Simulation summary

formula & system & theory & calculated bandgap [eV] & lab value \\
\hline
ilmenite-type zinc metatitanate & +2.25% strain applied along the [0001] axis & B3LYP & 4.99 & unstrained ZnTiO3 (R-3): band gap 3.1 eV \\